{"compound": "monoclinic Co2CrSe4", "space_group": "C2/m", "method": "DFT-PBEsol", "net magnetic moment [μB/atom]": 0.26}
{"compound": "tetragonal AlCuTi4", "space_group": "P4/mmm", "system": "+1.5% biaxial strain in the (110) plane", "method": "EAM (force field)", "energy relative to the unstrained cell [meV/atom]": 2.492, "mean in-plane stress, positive in tension [GPa]": 1.554}